First-principles data

A Br atom (bonded to 4 Cu of the surface) of reacted HBr (split into Br (on Cu) and H (on Cu)) on bare Cu(100) (coverage 0.99 per nm²) was studied in PBEsol ΔSCF on r2SCAN+rVV10 geometries (remark: not checked against measurements; other products may be lower), where its Br 3d5/2 binding energy shift relative to Br bonded to H in gas-phase HBr (work function of the adsorbate-free surface added) equals -3.47 eV. A Br atom (bonded to Ti, and to 2 Rh of the surface; one of 2 alike) of intact adsorbed TiBr4 on pristine Rh(111) (areal coverage of 1.01 per square nanometer) was studied in RPBE ΔSCF on r2SCAN+rVV10 geometries (remark: not checked against measurements; partly dissociated, with a bond stretched by over 18%), where its Br 3d5/2 binding energy shift relative to Br bonded to Ti in gas-phase TiBr4 (work function of the adsorbate-free surface added) equals -1.86 eV.